Calculations on the (112̄0) surface of CdZn₂S₂Se [P3m1, trigonal] (5.9 Å thick film) with HSE06@PBE yield a calculated smallest direct gap of 2.977 eV. With PBEsol, we obtain for a (100)-cut slab of titanium monosilicide (TiSi) (approximately 7 Å thick, with Ta on the outermost Ti sites) a workfunction of 4.09 eV. With PBE+D3(BJ), we obtain for ordered W₀.₂₅Mo₀.₇₅SSe [Cm, monoclinic] an a of 25.51 Å, a b-axis lattice constant of 3.216 Å and a c-axis length of 5.560 Å. With PBE, we obtain for the (110) surface of chromium disulfide (CrS₂) [I4̄2d, tetragonal] (5.4 Å thick film) a magnetic moment of 0.67 Bohr magnetons per atom. With vdW-DF, we obtain for the (100) surface of IrCoSi₂ [P2₁, monoclinic] (13.7 Å thick film) a calculated band gap of 0.00 eV. With PBEsol, we obtain for the (110) surface of KNaSe [F4̄3m, cubic] (7.7 Å thick film) a mean nearest-neighbour (NN) spacing of 3.024 Å, a vertical distance between the film's topmost and bottommost nuclei of 5.588 Å and a minimum interatomic distance of 2.924 Å. Calculations on InGa₅P₅As [P3m1, trigonal] with PBEsol yield a calculated max. energy gap near E_F of 0.652 eV and a calculated HOMO-LUMO gap of 0.652 eV. With PBEsol, we obtain for silicon-site aluminum (next to 2 Co and 2 Ni) in CoNi₂Si₆ [Immm, orthorhombic] (1 in every 24 substituted) an a of 3.785 Å, a b-axis lattice constant of 5.349 Å, a c-axis length of 11.36 Å, a mean dopant–neighbour distance over the 4 closest atoms of 2.383 Å and a relative variation of the volume per atom of 0.434 %. Calculations on the (001) surface of orthorhombic BaCl2 [Pnma] (18.7 Å film) with PBEsol yield an E_vac − E_CBM of 1.54 eV. Calculations on the (010) surface of ordered Ga₀.₅Al₀.₅As [Pmc2₁, orthorhombic] (13.8 Å thick film) with PBEsol+D3(BJ) yield a calculated band gap of 1.18 eV. With PBE, we obtain for the neutral antimony vacancy in In₂GaAs₂Sb [P3m1, trigonal] (24-atom supercell, referenced to the pure elements) an E_form of 1.36 eV. Calculations on the (100) surface of CaMnBi₂ [P4/nmm, tetragonal] (9.1 Å thick film) with r²SCAN (remark: not the ground state) yield an electronic density of states near the Fermi level (within about 0.2 eV) of 0.548 states/eV per atom, a spin polarization ratio near the Fermi energy of 17.34 % and a maximum local spin moment of 3.858 μ_B. Calculations on germanium-site arsenic (site 2 of 3) in ordered WGe₀.₇₅Si₁.₂₅ [Amm2, orthorhombic] (1 in every 6 substituted) with LDA (remark: doubtful: it includes the strain energy of another functional's geometry) yield a ΔE_sub of 0.39 eV. With optB86b-vdW, we obtain for ordered Hf₀.₂₅Ti₀.₇₅O₂ [Pm, monoclinic] a calculated max. energy gap near E_F of 3.038 eV and a calculated HOMO-LUMO gap of 3.038 eV. Calculations on the (112̄0) surface of BeZn₂S₂Se [P3m1, trigonal] (7.5 Å thick film) with PW91 yield an E_vac − E_CBM of 3.33 eV. With PBE, we obtain for the neutral tin vacancy (6-fold site) in spinel tin nitride (periodic cell with 28 atoms) a net spin magnetization integrated over the cell of 4.042 μ_B and a maximum local spin moment of 0.758 μ_B. Calculations on cobalt-site chromium in FeCoC₂O₆ [R3̄, rhombohedral] (1 in every 4 substituted) with LDA yield an a of 4.598 Å, a c-axis length of 14.33 Å, a mean dopant–neighbour distance over the 6 closest atoms of 1.980 Å and a relative variation of the volume per atom of -0.155 %. With PBE, we obtain for the (110) surface of ordered Sc₀.₆Ga₀.₄N [I4/mmm, tetragonal] (6.6 Å thick film) an ionization potential (IP) of 3.72 eV. With PBEsol, we obtain for the (100) surface of SnPbGe₂ [Pmn2₁, orthorhombic] (4.4 Å thick film) a calculated smallest direct gap of 0.255 eV. With r²SCAN, we obtain for a neutral Fe vacancy in FePdSi4 [R-3m] (24-atom cell) a mean radial shift ⟨Δr⟩ of the defect's first neighbours (negative if inward) of -0.073 Å and a greatest distance moved by any host atom of 0.534 Å. Calculations on the (001) surface of HfZr₂CN₂ [Immm, orthorhombic] (19.6 Å thick film) with SevenNet-l3i5 (machine-learned potential) yield a γ_surf of 1.72 J/m². Calculations on the (100) surface of BaNiS₂ [P4/nmm, tetragonal] (6.6 Å thick film) with PBE yield a γ_surf of 0.62 J/m². Calculations on CrMoN₂ [P3̄m1, trigonal] with MACE-MPA-0 (machine-learned potential) yield a mean atomic volume of 9.3 Å³/atom. With vdW-DF, we obtain for the (001) surface of palladium monosilicide (PdSi) [Pmmn, orthorhombic] (20.0 Å thick film) (remark: doubtful: it includes the strain energy of another functional's geometry) a γ_surf of 0.88 J/m². With CHGNet 0.3.0 (machine-learned potential), we obtain for the (010) surface of ordered Cd₀.₇₅Zn₀.₂₅S₀.₅Se₀.₅ [Cm, monoclinic] (10.4 Å thick film) a γ_surf of 0.18 J/m². With PBE, we obtain for a neutral N vacancy in GaAlNAs [P3m1] (36-atom cell) an electronic density of states near the Fermi level (within about 0.4 eV) of 0.202 states/eV per atom. Calculations on oxygen-site nitrogen in HfOTe [P3m1, trigonal] (25% N substitution) with r²SCAN yield an a of 3.506 Å, a c-axis length of 5.985 Å and a mean dopant–neighbour distance over the 3 closest atoms of 2.080 Å. Calculations on Ta4WC5 [C2/m] with r²SCAN (remark: doubtful: the k-mesh, or the interpolation on it, may be too coarse) yield an a of 5.444 Å and a b-axis lattice constant of 3.146 Å. Calculations on a (001) film of CoPt (about 9 Å thick ({10-10} on the underlying hexagonal axes), with Fe for the outermost Pt) with PBEsol yield a magnetic moment of 1.73 Bohr magnetons per atom. Calculations on BaSrCaReS6 [I-4] with PBEsol yield a mean atomic volume of 23.3 Å³/atom. Calculations on CuSn₄AuBi₄ [C2, monoclinic] with PBE yield a bulk modulus B_0 of 50 GPa. Calculations on the neutral germanium vacancy in GeSi₂N₄ [P2₁/m, monoclinic] (28-atom supercell, referenced to the pure elements) with SevenNet-0+D3(BJ) (machine-learned potential) yield an E_form of 9.10 eV.